Calculated properties

Task: estimate the the Bethe-Salpeter equation (on r2SCAN's bands, from G0W0's gap) result for B$_{6}$CsO$_{12}$Ta in R$\bar{3}$c, #167 (gap: G0W0).
Answer: calculated lowest dipole-allowed excitonic transition energy (using the G_0W_0 gap) 5.81 eV

Q: What does the Bethe-Salpeter equation (on r2SCAN's bands, from G0W0's gap) give for Si6B2As4O21 in P3 (gap: G0W0)?
A: The calculated lowest dipole-allowed excitonic transition energy (using the G_0W_0 gap) is 6.33 eV.

Q: What does the Bethe-Salpeter equation (on r2SCAN's bands, from G0W0's gap) give for Ba$_{3}$O$_{9}$Sc$_{2}$W in P$\bar{3}$m1, #164 (gap: G0W0)?
A: The calculated lowest dipole-allowed excitonic transition energy (using the G_0W_0 gap) is 4.30 eV.

Task: estimate the the Bethe-Salpeter equation (on r2SCAN's bands, from G0W0's gap) result for CsLiBe2Cl6 in P1 (gap: G0W0).
Answer: calculated lowest dipole-allowed excitonic transition energy (using the G_0W_0 gap) 8.58 eV